[r2SCAN meta-GGA] Al impurity at a coherent Rh(111)–Ru(0001) interface, on the Rh site 3.3 Å from the interface, 1 solute atom per 0.75 nm², 1:1 surface cell match, 0° rotation, Ru strained by -0.6% and -0.6% (remark: not checked against measurements; an idealized interface, with no sites tried inside the Ru): energy change on moving the solute from a substitutional site in bulk Rh to the segregation site = 0.05 eV
[r2SCAN meta-GGA] F at the Rh(111)/β-Si3N4(0001) coincidence interface, solute on an Rh site, 0.2 Å from the interface, 1.56 nm²/solute, 25:3 matched surface cells, rotated 30°, Si3N4 strained by 2%/2% (remark: not checked against measurements; an idealized interface, with no sites tried inside the Si3N4): energy change on moving the solute from a substitutional site in bulk Rh to the segregation site = -3.27 eV
[r2SCAN meta-GGA] Mo in the symmetric tilt Σ3(111)/[1-10] GB of fcc Rh, solute on the Rh site 2.2 Å away from the interface plane, boundary area of 0.75 nm² per solute atom (remark: this method missed its lab check): energy change on moving the solute from a substitutional site in bulk Rh to the segregation site = -0.06 eV
[GGA-PBEsol] Mo at the coincidence interface of Rh(111) with N-terminated WC-type TaN(0001), one solute atom per 1.00 nm², matched at 16:13 surface cells, rotated by 13.9°, TaN strained by 1.5% and 1.5% (remark: not checked against measurements; an idealized interface, with no sites tried inside the TaN): min E_seg vs. substitutional solute in bulk Rh (E_seg < 0: segregation favored) = -0.44 eV